Simulation summary

Task: estimate the DFT-PBEsol result for Rh$_{6}$GaSn (space group Cmmm).
Answer: aggregate compressional wave velocity V$_{P}$ 5.594 km/s, speed of sound (shear waves, polycrystal) 2.858 km/s and Debye characteristic temperature from elastic data 393.3 K

Task: estimate the PET-MAD-S 1.6 (machine-learned potential) result for ZrCu4Al (space group F-43m).
Answer: aggregate compressional wave velocity V$_{P}$ 5.131 km/s, speed of sound (shear waves, polycrystal) 2.655 km/s and Debye characteristic temperature from elastic data 368.7 K

Task: estimate the DFT-PBEsol result for Nb4MoWC2N4 (space group Cm).
Answer: aggregate compressional wave velocity V$_{P}$ 8.221 km/s, speed of sound (shear waves, polycrystal) 4.867 km/s and Debye characteristic temperature from elastic data 731.2 K

Task: estimate the HISS result for Cu$_{2}$InAlSe$_{2}$S$_{2}$ (space group P1).
Answer: aggregate compressional wave velocity V$_{P}$ 4.839 km/s, speed of sound (shear waves, polycrystal) 2.530 km/s and Debye characteristic temperature from elastic data 303.5 K

Q: What does PET-OMAD-S (machine-learned potential) give for half-Heusler LiAlSn (space group F$\bar{4}$3m)?
A: The aggregate compressional wave velocity V$_{P}$ is 4.575 km/s, the speed of sound (shear waves, polycrystal) is 2.691 km/s and the Debye characteristic temperature from elastic data is 318.9 K.

Q: What does DFT-PBEsol give for Al$_{5}$As$_{3}$Sb$_{2}$ (space group Imm2)?
A: The aggregate compressional wave velocity V$_{P}$ is 5.254 km/s, the speed of sound (shear waves, polycrystal) is 2.947 km/s and the Debye characteristic temperature from elastic data is 332.6 K.

Task: estimate the DFT (r2SCAN) result for YMgPt$_{2}$Sb$_{2}$ (space group P$\bar{4}$m2).
Answer: aggregate compressional wave velocity V$_{P}$ 4.269 km/s, speed of sound (shear waves, polycrystal) 2.256 km/s and Debye characteristic temperature from elastic data 266.2 K

Q: What does DFT-PBEsol give for Y2Zn4AlGa3 (space group C222)?
A: The aggregate compressional wave velocity V$_{P}$ is 4.970 km/s, the speed of sound (shear waves, polycrystal) is 2.858 km/s and the Debye characteristic temperature from elastic data is 363.4 K.

Task: estimate the PET-OMat-S (machine-learned potential) result for Cs$_{2}$SrFeO$_{6}$ (space group Fm$\bar{3}$m) (remark: not the ground state).
Answer: aggregate compressional wave velocity V$_{P}$ 4.448 km/s, speed of sound (shear waves, polycrystal) 2.399 km/s and Debye characteristic temperature from elastic data 308.8 K

Task: estimate the DFT-PBEsol result for TiNbGe4 (space group F222).
Answer: aggregate compressional wave velocity V$_{P}$ 5.939 km/s, speed of sound (shear waves, polycrystal) 3.560 km/s and Debye characteristic temperature from elastic data 468.4 K

Q: What does DFT-PBEsol give for Lu$_{2}$MnNi$_{3}$Ge$_{4}$ (space group C222)?
A: The aggregate compressional wave velocity V$_{P}$ is 4.836 km/s, the speed of sound (shear waves, polycrystal) is 2.558 km/s and the Debye characteristic temperature from elastic data is 343.6 K.

Task: estimate the PET-OMat-S (machine-learned potential) result for CuGaGe (space group F$\bar{4}$3m).
Answer: aggregate compressional wave velocity V$_{P}$ 3.936 km/s, speed of sound (shear waves, polycrystal) 1.718 km/s and Debye characteristic temperature from elastic data 225.2 K

Q: What does DFT-PBEsol give for HfPtSi (space group F$\bar{4}$3m)?
A: The aggregate compressional wave velocity V$_{P}$ is 4.738 km/s, the speed of sound (shear waves, polycrystal) is 2.426 km/s and the Debye characteristic temperature from elastic data is 306.9 K.

In experiments on Rh (Fm-3m), the transverse speed of sound is 3470 m/s. In experiments on Rh (fcc, Fm-3m), the longitudinal speed of sound is 6190 m/s (293 K) and the Debye temperature is 480 K.
Task: estimate the DFT (r2SCAN) result for rhodium (space group R$\bar{3}$m).
Answer: aggregate compressional wave velocity V$_{P}$ 6.048 km/s, speed of sound (shear waves, polycrystal) 3.219 km/s and Debye characteristic temperature from elastic data 446.3 K

Q: What does DFT-PBEsol give for AuCuZn$_{4}$ (space group C2/m)?
A: The aggregate compressional wave velocity V$_{P}$ is 4.002 km/s, the speed of sound (shear waves, polycrystal) is 1.739 km/s and the Debye characteristic temperature from elastic data is 243.5 K.

Q: What does PET-OMat-S (machine-learned potential) give for V$_{2}$MoRh (space group Fm$\bar{3}$m)?
A: The aggregate compressional wave velocity V$_{P}$ is 5.994 km/s, the speed of sound (shear waves, polycrystal) is 2.981 km/s and the Debye characteristic temperature from elastic data is 412.4 K.